At the r²SCAN+SOC level, Zr2GaN (Cm) shows a mean density of states in a window of roughly ±0.4 eV centred on E_F of 0.367 states/eV per atom.

According to HSE06, ordered Mg0.4Cd0.6S (R-3m) has a computed bandgap of 2.1 eV.

At the QSGW level, SiSe2 (Ibam) (at 6 GPa) shows a computed E_g (direct) of 3.143 eV.

According to r2SCAN, HfTiGe2O8 (Cmm2) (remark: without LO-TO splitting) has an ω_max(Γ) of 830 cm⁻¹.